Calculated properties

crystal; symmetry; case; method; remark; result
Rh; Fm-3m, no. 225; freestanding NW (wire axis ∥ [110], D = 0.63 nm), 6 atoms per repeat, 300 K, current along the wire; RPBE on rescaled r²SCAN geometries; "not checked against measurements; functionals differ widely on its moments"; "ballistic conductance at E − EF = -0.2 eV 7.77 G₀; ballistic conductance at E − EF = -0.1 eV 6.82 G₀; ballistic conductance at E − EF = +0.1 eV 6.09 G₀; ballistic conductance at E − EF = +0.2 eV 5.94 G₀"
amorphous Si3N4 with 4.3 NH2 and 4.3 NH per nm²; -; "bis(cyclopentadienyl)ruthenium adsorbed on a full inhibitor layer of acetylacetone (enol) (bound by Hacac + NH2* → C5H7O2* + NH3; 3.4 per nm²), 1.16 nm² cell, gas at 10 Pa"; transition-state theory on r²SCAN+rVV10; "not checked against measurements; one patch of a glass that a learned potential made; the slab has a lower form; with estimated vibrations"; lg θeq for molecular adsorption at 250 °C, with no reactions considered -7.1
Pca21-phase ZrO2 doped with 12.5% Al and 6.25% Ge (cation-site basis) and containing 3.12% compensating O vacancies (O-site basis); -; stress-free, one quasi-random Zr26Al4Ge2O62 cell; HSE06 on r²SCAN+rVV10 geometries; "not checked against measurements; the polar phase is strongly distorted"; computed band gap (counting any defect levels) 5.24 eV
NPV3; Cmcm, no. 63; r2SCAN structure, axes a < c < b; PBEsol + Boltzmann transport with a constant mean free path; not checked against measurements; "three-axis-averaged transverse orbital Δρ/ρ(0) at Bℓ = 100 T nm (ℓ the mean free path) 2.0 %; three-axis-averaged transverse orbital Δρ/ρ(0) at Bℓ = 1000 T nm (ℓ the mean free path) 46 %; longitudinal orbital MR (three-axis average, field × mean free path = 100 T nm) 0.70 %; longitudinal orbital MR (three-axis average, field × mean free path = 1000 T nm) 15 %"
α-cristobalite SiO2(101) terminated by 4.9 non-geminal single silanol groups per nm²; -; reaction O-H* + Si(nPr)Cl3 → O-Si(nPr)Cl2* + HCl (first ligand exchange), 1.63 nm² cell; RPBE//r²SCAN+rVV10; not checked against measurements; "adsorption energy before reaction (negative if bound) 0.26 eV; energy of the separated products relative to the separated reactants 0.04 eV; best-site reaction energy including product desorption, from separated reactants to separated products (best of the sites found) 0.18 eV; energy change from separated reactants to products still adsorbed on the surface -0.05 eV; desorption energy of the gaseous product 0.09 eV"
heavily doped InGaZnO4 (R3m) in which 3.1×10²¹ tantalum atoms per cm³ replace 25% of the gallium atoms; -; crystal with Ga and Zn in separate layers, periodic array of neutral dopants, at the undoped r2SCAN lattice, no spin-orbit coupling; LAK on r²SCAN geometries; "the same calculation in HSE06 missed its lab check; dopant states pin the Fermi level, so the carrier count is an estimate"; "ΔEBM (pristine host, rigid-band model, equal electron density) 2.207 eV; optical effective mass m*_opt from rigidly filling the undoped host's conduction band with as many electrons 0.673 m_e; unscreened plasma energy of the undoped host in the rigid-band approximation at the same electron concentration 2.86 eV"
gaseous Si3H8; -; name: trisilane; binary-encounter-Bethe (BEB) theory on Hartree-Fock orbitals with an ωB97M-V threshold; not checked against measurements; "ionization rate constant Kiz for Maxwellian electrons at Te = 2 eV 3.3e-16 m³/s; ionization rate constant Kiz for Maxwellian electrons at Te = 3 eV 2.9e-15 m³/s; ionization rate constant Kiz for Maxwellian electrons at Te = 5 eV 2e-14 m³/s; ionization rate constant Kiz for Maxwellian electrons at Te = 10 eV 1e-13 m³/s"
reactant adduct in the vapor-phase ligand-exchange step IrCl(CO)3 + AlH3 → IrH(CO)3 + AlH2Cl; -; singlet; r²SCAN-D4//ωB97X-D3(BJ); not checked against measurements; enthalpy at 298 K with respect to the infinitely separated reactants -53.1 kJ/mol
clean (110) surface of tungsten; -; "Cl atom (in Cl3W; bonded to W, and to W of the surface) of reacted WCl5 (split into Cl3W (on W) and 2 × Cl (on W)), coverage 0.88 per nm²"; RPBE ΔSCF on r²SCAN+rVV10 geometries; "its lab check passed, but had no case like this; other products may be lower"; Cl 2p3/2 core-level binding energy relative to EF (calibrated against one experimental peak) 199.11 eV
TiO2 anatase; -; (001) film strained 50% of the way to the lattice of LaNiO3, space group I41/amd; DD-PBE0 on r²SCAN+rVV10 geometries; not checked against measurements; computed band gap 3.45 eV
monoclinic HfO2 with a (-122) twin boundary; -; -; DFT (r2SCAN); -; site-to-nucleus distance of the largest interstitial site 2.15 Å
Mo(PF2)2(PF3)* dissociation into Mo(PF2)2* and PF3* on Mo(110); -; -; RPBE//rev-vdW-DF2; "a ligand is bound by another atom than usual; the saddle is mainly another motion than the bond's breaking; a reactant or product has no intact minimum; further bonds break past the saddle"; forward activation barrier from the adsorbed reactant 0.06 eV
the gas-phase dissociation Sn(hmds)⁻ → Sn + hmds⁻; -; hmds: bis(trimethylsilyl)amido; ωB97M-V//ωB97X-D3(BJ); "not checked against measurements; an atom's spin-orbit lowering may be too small"; fragmentation energy at 0 K 1.69 eV
breakdown of CH3NCH2CH already adsorbed on Ni/Si-terminated NiSi(111) into CH3N* and CH2CH*; -; -; harmonic transition-state theory on optB88-vdW//rev-vdW-DF2; the same calculation in rev-vdW-DF2 missed its lab check on barriers; "log10 of the forward rate constant in s⁻¹ at 200 °C -0.2; log10 of the forward rate constant in s⁻¹ at 300 °C 2.2; log10 of the forward rate constant in s⁻¹ at 400 °C 3.8; log10 of the backward rate constant in site⁻¹ s⁻¹ at 300 °C and unit coverages -3.6"
second intermediate in the aqueous cleavage of the Si-O bond of Si(OSiH3)F2-OSiH3 (a cluster model of SiO2) by water (helped by H3PO4); -; "3 further explicit waters, etchant at 1 mol/L, associative path; at this point: adduct"; B3LYP-D4/C-PCM; -; Si–O distance to the leaving group 1.668 Å
O6Re2Sb; C2/c, no. 15; r2SCAN structure, axes b < c < a; r²SCAN with spin–orbit coupling + Boltzmann transport with a constant mean free path; "the same calculation in r2SCAN missed its lab check; so anisotropic that a polycrystal's value can lie far from the mean"; direction-averaged initial slope dρ_H/dB of the ordinary Hall resistivity at 295 K (negative if electron-like) -5.01 ×10⁻¹⁰ m³/C
IrAl; Pm-3m; free-standing 0.75 nm thick (100) film, 5 atomic layers, both faces Al-terminated; DFT (r2SCAN); magnetic here, unlike the bulk, perhaps spuriously; "largest local magnetic moment on any atom 0.12 μ_B; minimum atomic magnetic moment m_min (negative when opposite to the largest moment) -0.12 μ_B; sum of local magnetic moments per 5-atom cell 0.00 μ_B"
gas-phase dissociative ionization e⁻ + SnEtCl2 → SnEtCl + Cl⁺ + 2 e⁻; -; -; ωB97M-V//ωB97X-D3(BJ); not checked against measurements; thermodynamic threshold (T = 0 K) 15.61 eV
reaction 2 Ni(iPr-dad)2(g) + SiHCl3(g) → Ni2Si(s) + 4 CH3CHCH2(g) + 4 CH3CN(g) + 4 C2H4(g) + 4 HCN(g) + 3 H2(g) + 3 HCl(g); -; iPr-dad: 1,4-diisopropyl-1,4-diazabutadiene; ωB97M(2) with measured sublimation enthalpies and rev-vdW-DF2's formation energy of the solid; the same calculation in ωB97M-V missed its lab check; ΔH_rxn(298 K) 12.62 eV
(111) face of bare copper; -; ordered monolayer of the amine C6H7N (R-NH2 → RNH2*, R = phenyl); optB88-vdW on rev-vdW-DF2 geometries; "not checked against measurements; a small difference, which magnifies errors; at one density or more, not every molecule is bonded to the surface"; "energy change per molecule added on taking the packing density from 3.64 to 4.55 per nm² (negative if energy is released) -1.0 eV; energy change per molecule added on taking the packing density from 4.55 to 5.21 per nm² (negative if energy is released) 0.4 eV"
Hf(OEt)4 adsorbed on hydroxylated α-Al2O3(0001), with 15.3 bridging OH per nm²; -; coverage 0.73 per nm², intact; r²SCAN+rVV10; -; "shortest adsorbate–surface Hf–O distance 2.29 Å; d_min(H···O) for O-H···O hydrogen bonds donated by the surface 1.74 Å; largest adsorption-induced change in Hf-O bond length 0.077 Å; largest adsorption-induced change in C-O bond length 0.020 Å"
Cl⁻ + P channel in DEA to gaseous PCl; -; -; CCSD(T)//ωB97X-D3(BJ); not checked against measurements; thermodynamic threshold (T = 0 K) -0.33 eV
amorphous InGaZnO_x (In/Ga/Zn molar ratio 1/3/2); -; "Ga atom (bonded to 4 O; 2.43 Å from the defect) at interstitial H (charge -1; as a hydroxyl; nearest metals Ga at 2.4 Å, Zn at 2.5 Å, Zn at 2.5 Å, Zn at 2.7 Å and Ga at 2.7 Å)"; HSE06 on r²SCAN geometries; "such values missed their lab check; a learned potential made the glass; metals trap two of the electrons, and in HSE06 such forms are almost never as stable as charge +1; includes a lasting rearrangement of the glass"; ⁷¹Ga C_Q 20.9 MHz
PH3 on F-terminated wurtzite ZnO(10-10), 11.9 F per nm²; -; coverage 0.75 per nm², intact; r²SCAN+rVV10; "not checked against measurements; the surface is metastable, as it has a lower form; a bond of the surface opens"; adsorption energy, defined as E(adsorbate/surface) − E(surface) − E(free adsorbate) -0.83 eV